DFT results

Within SevenNet-l3i5 (machine-learned potential), MoPdSe4 (P21/c) (remark: doubtful: the cell and its end members may not have kept one structure) is found to have a mixing enthalpy with respect to Pa-3 PdSe<sub>2</sub> and Pa-3 MoSe<sub>2</sub> of -22.46 meV atom⁻¹.
Within AM05, Mo3PdSe8 (R-3) (remark: doubtful: it includes the strain energy of another functional's geometry) is found to have a mixing enthalpy with respect to Pa-3 PdSe<sub>2</sub> and Pa-3 MoSe<sub>2</sub> of -66.03 meV atom⁻¹.